DFT results

According to HSE06, Cu2FePt (I-4m2) has a computed Eg of 0.00 eV.